DFT results

ilmenite ZnSnO₃
functional: SevenNet-l3i5 (machine-learned potential)
atomic volume: 11.9 Å^3/atom

ordered Ba₀.₅Ca₀.₅ZnSn [P3̄m1], (112̄0)-oriented surface, 9.3 Å thick layer
functional: optPBE-vdW
remark: doubtful: it includes the strain energy of another functional's geometry
surface energy σ: 0.69 J m⁻²

Hf2MoZn2 [Cmmm], W substituting for Mo, 1 in 7
functional: N12
remark: doubtful: it includes the strain energy of another functional's geometry
substitution energy E_sub: 0.33 eV

CaAg₂AlS₄ [I4̄2m], neutral point defect V_{Ag}, vs. pure elements, 32 atoms/cell
functional: PBEsol
formation energy E_f: 0.56 eV

Cu₆TaVTe₈ [P4̄m2], neutral point defect Ta_{Te} (next to 3 Cu and 1 Ta), vs. pure elements, 32 atoms/cell
functional: HSE06
remark: doubtful: it includes the strain energy of another functional's geometry
formation energy E_f: 5.65 eV

Ni₃Al₂ [Fdd2]
functional: HSE06
near-Fermi-level density of states (DOS, window half-width ≈ 0.4 eV): 0.358 states/eV per atom

Zr₂Ti₃Ge₄ [P2₁/c]
functional: r2SCAN
cell length a: 6.948 Å
length of lattice vector b: 6.932 Å
lattice parameter c: 6.777 Å
mass density: 6.669 g/cm^3
⟨d_NN⟩: 2.599 Å
conventional-cell β: 109.8 degrees

YScAs [P4/nmm]
functional: LDA
remark: doubtful: it includes the strain energy of another functional's geometry
formation energy per atom: -1.12 eV/atom